Simulation summary

trigonal W2TiMoTe8 (P3m1, #156), Nb_W center (site 1 of 2), 1 in 6 / r2SCAN+rVV10 / density of states within about 0.4 eV of the Fermi level 0.324 states/eV per atom
orthorhombic KCaClBr2 (Cmcm, #63) / DFT-r2SCAN / hole mass (harmonic mean over directions) 1.400 m_e
tetragonal Ta5Mo4Pt (P4/mmm, #123) / PET-MAD-S 1.6 (machine-learned potential) / volume 16.8 Å³/atom
Fe3CoNi (R3m), (11-20) surface, 6.1 Å film / EAM (force field) (remark: not the ground state) / surface energy 1.88 J/m2
triclinic La6Bi2AsTe3 (P-1, #2) / DFT-r2SCAN / lattice constant a 4.583 Å / lattice constant b 9.235 Å / lattice constant c 10.29 Å
tetragonal VMoFe2 (P4/mmm, #123) / DFT-r2SCAN / elastic constant C13 172.3 GPa / elastic constant C33 451.3 GPa / elastic constant C44 119.2 GPa / Poisson's ratio (Hill average) 0.303 / longitudinal speed of sound in a polycrystal 7.023 km/s / transverse speed of sound in a polycrystal 3.736 km/s
monoclinic ordered TiSi1.25Ge0.75 (Cm, #8) / SG4 (remark: doubtful: the average over energy may be far from the value at the Fermi level itself, and can even change the other way) / density of states within about 0.4 eV of the Fermi level 0.306 states/eV per atom
CsRbSb2S4 (C2), neutral Rb vacancy, 32-atom cell / DFT-r2SCAN / calculated widest gap near the Fermi level 2.068 eV / calculated gap between filled and empty levels 0.000 eV
orthorhombic Sr4PdZn3 (Pmm2, #25), Ga_Zn center (site 3 of 3), 1 in 12 / DFT-PBEsol / density of states within about 0.4 eV of the Fermi level 0.685 states/eV per atom
trigonal ordered Hf1.5Zr1.5CN2 (P3m1, #156), V_C^{0} center (next to 6 Zr), 36-atom cell / HISS / density of states within about 0.4 eV of the Fermi level 0.221 states/eV per atom
hexagonal CoCu2 (P-6m2, #187), (11-20) slab, 4.9 Å film / DFT-HSE06 / calculated band gap 0.00 eV
ThAu2In, (110) thin film, about 12 Å thick / BEEF-vdW / density of states within about 0.2 eV of the Fermi level 0.593 states/eV per atom